- chalcopyrite ZnGeP2 [I-42d], holes: HSE06 + SOC Seebeck coefficient at 600 K (doping 1e+18 per cm³) 604 μV/K, Seebeck coefficient at 600 K (doping 1e+19 per cm³) 408 μV/K, Seebeck coefficient at 600 K (doping 1e+20 per cm³) 225 μV/K, Seebeck coefficient at 600 K (doping 1e+21 per cm³) 80 μV/K
- rhombohedral Zr3NbC4 [R-3m, rhombohedral]: DFT-r2SCAN vibrational free energy (50 K) 69 meV/atom, vibrational free energy (100 K) 68 meV/atom, vibrational free energy (200 K) 61 meV/atom, vibrational free energy (298 K) 47 meV/atom, vibrational free energy (600 K) -32 meV/atom, vibrational free energy (1000 K) -193 meV/atom
- rhombohedral RbGdSe2 [R-3m, rhombohedral]: r²SCAN+rVV10 energy above hull 0.0 meV/atom, cohesive energy 4.64 eV/atom, density 5.41 g/cm³
- rhombohedral K2Nd2IrO7 [R-3c, rhombohedral]: DFT-r2SCAN rms displacement at 298 K (O, c) 0.092 Å, rms displacement at 298 K (O, perpendicular to c) 0.107 Å
- trigonal ZnMnSe2 [P3m1, trigonal], absolute temperature 300 K: DFT-r2SCAN cubic forces at classical thermal displacements percent of harmonic 23, four phonon percent of heat carrying phonons scattering 19, tunnelling percent of conductivity 1
- trigonal SrPdIrO6 [P-31c, trigonal], absolute temperature 600 K: DFT-r2SCAN frequency below which heat is carried in 100 nm grains (50%) 70 cm-1, frequency below which heat is carried in 100 nm grains (90%) 200 cm-1
- half-Heusler HfPdSn [F-43m, cubic], absolute temperature 600 K: DFT-r2SCAN median free path (heat carriers) 28 nm, median speed (heat carriers) 2.3 km/s, median lifetime (heat carriers) 8.8 ps
- rhombohedral Nb2Ru3Ge2 [R3m, rhombohedral], p-type carriers: r²SCAN + SOC (remark: The undoped crystal's own electrons and holes change the coefficient by 10 μV/K or more up to 10¹⁸ per cm³ at 300 K, up to 10¹⁹ at 600 K and up to 10²⁰ at 900 K, and the second set's often at heavier doping and lower temperature too. Those values, of which some even have their sign reversed, hang on the gap, and on giving electrons and holes the same relaxation time. HSE06 gives these bands a gap of 0.69 eV) Seebeck coefficient at 900 K (doping 1e+18 per cm³) -70 μV/K, Seebeck coefficient at 900 K (doping 1e+19 per cm³) -30 μV/K, Seebeck coefficient at 900 K (doping 1e+20 per cm³) 220 μV/K, Seebeck coefficient at 900 K (doping 1e+21 per cm³) 155 μV/K